Calculations on MnBaB2O5 (P21/c) (T/K = 300) with r2SCAN+U yield a phonon frequency below which 50% of the heat is carried of 44 cm^-1 and a phonon frequency below which 90% of the heat is carried of 115 cm^-1.